Simulation summary

Crystal; Symmetry; Case; Functional; Result
InGaAsSb; Pmm2; +2.4% biaxial strain in the (100) plane, other dimensions held; GGA-PBEsol; "mean nearest-neighbor separation 2.623 Å; shortest In–X distance (X in the first shell) 2.698 Å; longest In–neighbour distance in the first coordination sphere 2.813 Å"
SrTiO3; P4mm; on the lattice of BaTiO3; GGA-PBEsol; "mean nearest-neighbor separation 2.064 Å; mean Sr-site bond distance (CN = 12) 2.834 Å"
Ag2In2GeS6; Cc; +2.25% shear strain between [010] and [001]; GGA-PBEsol; "mean nearest-neighbor separation 2.367 Å; shortest Ge–X distance (X in the first shell) 2.202 Å; longest Ge–neighbour distance in the first coordination sphere 2.223 Å"
BaCaTi2O6; I-42m; on the lattice of SrCaTi2O6; GGA-PBEsol; "mean nearest-neighbor separation 2.060 Å; mean Ba-site bond distance (CN = 12) 2.733 Å"